gas-phase electron-impact dissociative ionization e + RuOF2 → RuOF⁺ + F + 2e; r2SCAN-D4//ωB97X-D3(BJ) (remark: not checked against measurements); thermochemical threshold Eth(0 K) 13.75 eV
thermal atomic layer deposition of Mo on the (321) face of molybdenum from allyldicarbonyl(cyclopentadienyl)molybdenum(II) and then O2, doses: 10 Pa for 2 s then 100 Pa for 10 s, with 5 s purges; a mean-field microkinetic model on r2SCAN+rVV10//rev-vdW-DF2 (worse than guessing on published processes) (remark: this model missed its lab check; every site acts as a step edge in the model; the precursor already loosens a ligand as it lands; the model has no sink for the precursor's carbon, so any that stays limits growth; saturation is unsure, as dense layers rebuild the surface; no growth of Mo, with solid MoO2 favoured; that may be false, as this functional puts deposition too far uphill); net Mo deposition per ALD cycle at 100 °C 0.00 atoms/nm²
reaction in which the F⁻ anion splits the Si–O bond of Si(OH)3–OSn(OH)3 (a cluster model of tin silicate) in water, plus 3 explicit H2O, etchant conc. 1 M, proceeding associatively; LC-ωPBE-D3(BJ)/SMD//B3LYP-D4 (remark: this method missed its lab check; the change with temperature is unreliable; the metal has fewer neighbors than in many solids, so may react far more easily than its film; the metal may hold too few waters; forms with a further bridge, which can be much lower, were left out); log10 of the reaction rate per bond in 1/s from the Eyring equation at 80 °C with 1 M etchant 3.7
amorphous ternary oxide containing indium and gallium in a mole ratio of 1 to 1, Ga atom (bonded to 4 O; 2.83 Å from the defect) at an O vacancy holding one H (charge +1; as H on metal; the missing O was bonded to 1 In and 2 Ga; nearest metals Ga at 1.8 Å, Ga at 2.2 Å, In at 2.5 Å, Ga at 2.8 Å and In at 3.6 Å); DFT-r2SCAN (remark: such values missed their lab check; a learned potential made the glass); ⁷¹Ga quadrupolar coupling constant C_Q 30.1 MHz; asymmetry ηQ of the quadrupole coupling tensor 0.33
the aqueous cleavage of the Si-O bond of Si(OH)3-OSiH3 (a cluster model of SiO2) by HF with H3PO4, 3 further explicit waters, etchant at 1 mol/L, its parts already together, associative path; r2SCAN-D4/SMD//B3LYP-D4 (remark: this method missed its lab check); Gibbs free energy of association of the separated reactants into the reactant complex at 25 °C 8.3 kJ/mol; G(TS1) − G(separated reactants) for Si–F formation at 25 °C 43.0 kJ/mol; free energy of intermediate 1 (adduct) at 25 °C with respect to the separated reactants 23.2 kJ/mol; G(INT2, adduct) − G(separated reactants) at 25 °C 33.8 kJ/mol; ΔG of the product complex vs. separated reactants (25 °C) 11.9 kJ/mol
monoclinic (P21/c) HfO2 with Mg on 6.25% of the cation sites and compensating vacancies on 3.12% of the O sites, clamped to the polar phase's (111) plane at +2% biaxial strain, in its own lowest orientation, one quasi-random Hf30Mg2O62 cell; r2SCAN+rVV10; effective coordination of Mg atoms 5.7; d_mean(Mg), bond length 2.104 Å; effective coordination of Hf atoms 6.6; d_mean(Hf), bond length 2.118 Å; effective coordination of O atoms 3.4; d_mean(O), bond length 2.117 Å
c-[C(C(CH2)2)CH(O)CHC(C)CHCH]* → c-[C(C(CH)(CH2))CH(O)CHC(C)CHCH]* + H* on Ru(0001); harmonic transition-state theory on optB88-vdW//rev-vdW-DF2 (remark: the same calculation in rev-vdW-DF2 missed its lab check on barriers); decadic logarithm of the forward rate coefficient in s⁻¹ at 200 °C 3.6; decadic logarithm of the forward rate coefficient in s⁻¹ at 300 °C 5.3; decadic logarithm of the forward rate coefficient in s⁻¹ at 400 °C 6.6; log10 of the backward rate constant in site⁻¹ s⁻¹ at 300 °C and unit coverages 6.8
ordered Sc0.125Al0.875N (Cm, no. 8), magnesium in an interstitial position, ordered alloy; DFT-HSE06 (remark: a lower state may be missing; the carriers may be the host's own; this method missed its lab check on levels); emission bandwidth at 300 K for hole capture by a center of charge +1 0.72 eV
gas-phase reaction [Ga(SMe)3]2 → 2 Ga(SMe)3; PBE0-D3(BJ) (remark: not checked against measurements); ΔH_298K of dissociation 133.2 kJ/mol; ΔS of reaction at T = 298 K and p = 1 bar 209 J/(mol K)
polar orthorhombic (Pca21) ZrO2 with Dy on 6.25% of the cation sites and compensating vacancies on 1.56% of the O sites, stress-free, one quasi-random Zr30Dy2O63 cell, lowest unconstrained path found for polarization reversal in 32 formula units; HSE06 on r2SCAN+rVV10 geometries (remark: 4f levels left out); calculated VBM–CBM gap (at the transition state) 5.21 eV
gas-phase reaction ZnHBr → ZnBr + H; PBE0-D3(BJ); bond dissociation enthalpy, ΔH_298 313.4 kJ/mol; ΔS of reaction at T = 298 K and p = 1 bar 115 J/(mol K)
bare Cu(111), C atom (bonded to 3 H and C; 3.4 Å above the adsorbate-free surface's top heavy atom; one of 2 alike) of intact adsorbed AlEt3, coverage 1.14 per nm²; PBEsol ΔSCF on r2SCAN+rVV10 geometries (remark: its lab check passed, but had no case like this); binding energy Eb of the carbon 1s level with respect to the Fermi energy after calibration to one experimental line 284.10 eV
amorphous ternary oxide containing gallium and zinc in a mole ratio of 1 to 5, O atom (bonded to 4 Zn; 3.92 Å from the defect) at interstitial H (charge -1; as a hydroxyl; nearest metals Zn at 2.4 Å, Zn at 2.4 Å, Zn at 2.4 Å, Ga at 2.9 Å and Zn at 2.9 Å); LAK on r2SCAN geometries (remark: such values missed their lab check; a learned potential made the glass; metals trap two of the electrons, and in HSE06 such forms are almost never as stable as charge +1); ¹⁷O quadrupolar coupling constant C_Q -1.85 MHz
reduced-density amorphous InGaZnO4 (ρ = 5.53 g cm⁻³), O atom (bonded to 2 Ga and 1 Zn; 3.45 Å from the defect) at interstitial H (charge +1; as a hydroxyl; nearest metals Zn at 2.5 Å, Ga at 2.5 Å, Zn at 2.5 Å, Ga at 2.7 Å and Zn at 3.0 Å); DFT-r2SCAN (remark: such values missed their lab check; a learned potential made the glass); ¹⁷O quadrupolar coupling constant C_Q 5.39 MHz; asymmetry ηQ of the quadrupole coupling tensor 0.82
originally adsorbate-free (111) facet of bixbyite Y2O3 after an uptake of 0.5 HF per nm², cell area 1.94 nm²; HSE06//r2SCAN+rVV10; highest occupied state of the slab's upper half relative to the vacuum level -6.33 eV; lowest empty level of the top half of the slab, measured from vacuum -1.65 eV
gas-phase reaction Mg(CF3)Cl → MgCl + CF3; a collision-limit estimate on ωB97M-V//PBE0-D3(BJ) (remark: not checked against measurements); maximum possible log10 k∞ at 200 °C, k∞ in s⁻¹ -13.3; maximum possible log10 k∞ at 300 °C, k∞ in s⁻¹ -7.9; maximum possible log10 k∞ at 400 °C, k∞ in s⁻¹ -4.1